{"compound": "CsRuIO6", "space_group": "P312, trigonal", "method": "DFT-r2SCAN", "energy above the convex hull [meV per atom]": 35, "cohesive energy [eV atom⁻¹]": 3.74, "density [g/cm^3]": 4.73, "formation enthalpy with spin-orbit coupling [eV atom⁻¹]": -0.925}
{"compound": "RbAg2HfF8", "space_group": "C2/m, monoclinic", "method": "DFT-r2SCAN", "energy above the convex hull [meV per atom]": 92, "cohesive energy [eV atom⁻¹]": 4.34, "density [g/cm^3]": 4.75, "formation enthalpy with spin-orbit coupling [eV atom⁻¹]": -2.686}